First-principles data

Task: estimate the PBEsol result for In2Ge (Fm-3m) (remark: without LO-TO splitting).
Answer: ω_max(Γ) 121 cm^-1